r²SCAN predicts that nitrogen at the Σ19 (331)[1-10] symmetric tilt grain boundary in face-centered cubic copper (areal solute density 1/1.11 nm⁻²) (remark: not checked against measurements) has a free-surface segregation energy from an interstitial site in bulk Cu (negative if bound), solute left where the cleavage finds it of -1.04 eV.